First-principles data

According to B2GP-PLYP-D3(BJ)//ωB97X-D3(BJ), gaseous B(tBu)Cl2 (name: (tert-butyl)dichloroborane) has a vertical ionization energy of 10.53 eV and an adiabatic ionization energy of 9.62 eV.

At the PBE0-D3(BJ)//ωB97X-D3(BJ) level, gaseous SnOCl2 (name: dichlorooxotin) (remark: not checked against measurements) shows a vertical ionization energy of 10.18 eV, an adiabatic ionization energy of 9.75 eV, a vertical electron affinity of 1.69 eV, an adiabatic electron affinity of 3.08 eV and an anion vertical detachment energy of 4.02 eV.

At the CCSD(T)//ωB97X-D3(BJ) level, gaseous InCpMe (name: (cyclopentadienyl)(methyl)indium) (remark: not checked against measurements) shows a vertical ionization energy of 6.52 eV, an adiabatic ionization energy of 5.84 eV, a vertical electron affinity of 1.11 eV, an adiabatic electron affinity (the anion is rearranged) of 1.85 eV and an anion vertical detachment energy (the anion is rearranged) of 2.51 eV.

According to PBE0-D3(BJ)//ωB97X-D3(BJ), gaseous Ru(C4H6)(CO) (name: (butadiene)(carbonyl)ruthenium) (remark: not checked against measurements) has a vertical ionization energy of 7.58 eV, an adiabatic ionization energy of 7.02 eV, a vertical electron affinity of 0.61 eV, an adiabatic electron affinity of 0.93 eV and an anion vertical detachment energy of 1.18 eV.

According to PBE0-D3(BJ)//ωB97X-D3(BJ), gaseous COS (name: carbonyl sulfide) has a vertical ionization energy of 11.25 eV and an adiabatic ionization energy of 11.14 eV.

According to ωB97M-V//ωB97X-D3(BJ), gaseous Au(PH3) (name: (phosphine)gold) (remark: not checked against measurements) has a vertical ionization energy of 6.52 eV, an adiabatic ionization energy of 6.43 eV, a vertical electron affinity of 0.58 eV and an adiabatic electron affinity of 1.34 eV.

According to B2GP-PLYP-D3(BJ)//ωB97X-D3(BJ), gaseous CrO2(NH2)2 (name: diamidodioxochromium) (remark: not checked against measurements; the double hybrid and the other functionals disagree; a structure keeps a stray imaginary mode) has a vertical ionization energy of 11.62 eV, an adiabatic ionization energy of 11.44 eV and a vertical electron affinity of -0.04 eV.

At the B2GP-PLYP-D3(BJ)//ωB97X-D3(BJ) level, gaseous IrF(NH2) (name: amidofluoroiridium) (remark: not checked against measurements; a ground state's spin is unsure; spin-contaminated) shows a vertical ionization energy of 9.35 eV, an adiabatic ionization energy of 9.30 eV, a vertical electron affinity of 1.59 eV and an adiabatic electron affinity of 1.93 eV.

According to r2SCAN-D4//ωB97X-D3(BJ), gaseous VO2Br (name: bromodioxovanadium) (remark: not checked against measurements) has a vertical ionization energy of 10.84 eV, an adiabatic ionization energy of 10.65 eV, a vertical electron affinity of 2.55 eV and an adiabatic electron affinity of 2.91 eV.

At the CCSD(T)//ωB97X-D3(BJ) level, gaseous OsOCl (name: chlorooxoosmium) (remark: not checked against measurements) shows a vertical ionization energy of 9.38 eV, a vertical electron affinity of 2.05 eV, an adiabatic electron affinity of 2.42 eV and an anion vertical detachment energy of 2.97 eV.

At the r2SCAN-D4//ωB97X-D3(BJ) level, gaseous TaF4(OSiMe3) (name: tetrafluoro(trimethylsiloxo)tantalum) (remark: not checked against measurements) shows a vertical ionization energy of 10.58 eV, an adiabatic ionization energy (the cation is rearranged) of 9.41 eV, an adiabatic electron affinity of 0.65 eV and an anion vertical detachment energy of 2.04 eV.

According to CCSD(T)//ωB97X-D3(BJ), gaseous PdCp (name: (cyclopentadienyl)palladium) (remark: not checked against measurements; a structure keeps a stray imaginary mode) has a vertical ionization energy of 6.98 eV, an adiabatic ionization energy of 6.93 eV, a vertical electron affinity of 1.02 eV and an adiabatic electron affinity (the anion is rearranged) of 1.37 eV.

At the CCSD(T)//ωB97X-D3(BJ) level, gaseous InH3(SMe2) (name: (dimethyl sulfide)trihydridoindium) (remark: not checked against measurements) shows a vertical ionization energy of 9.61 eV, an adiabatic electron affinity (the anion is in loosely held pieces) of 0.34 eV and an anion vertical detachment energy (the anion is in loosely held pieces) of 3.84 eV.

At the ωB97M-V//ωB97X-D3(BJ) level, gaseous ZrMeF3 (name: trifluoro(methyl)zirconium) (remark: not checked against measurements) shows a vertical ionization energy of 10.75 eV, an adiabatic ionization energy of 9.76 eV, an adiabatic electron affinity of 0.34 eV and an anion vertical detachment energy of 1.38 eV.

At the CCSD(T)//ωB97X-D3(BJ) level, gaseous Se(SiMe3) (name: (trimethylsilyl)selenium) (remark: not checked against measurements) shows a vertical ionization energy of 8.72 eV, an adiabatic ionization energy of 8.47 eV, a vertical electron affinity of 2.27 eV, an adiabatic electron affinity of 2.51 eV and an anion vertical detachment energy of 2.71 eV.

According to ωB97M-V//ωB97X-D3(BJ), gaseous MoHF (name: fluorohydridomolybdenum) (remark: not checked against measurements) has a vertical ionization energy of 8.53 eV, an adiabatic ionization energy of 8.45 eV, a vertical electron affinity of 0.70 eV, an adiabatic electron affinity of 1.21 eV and an anion vertical detachment energy of 2.02 eV.